rev-vdW-DF2 run on CoBN2 [P-6m2] finished: cell volume per atom = 10.8 Å3/atom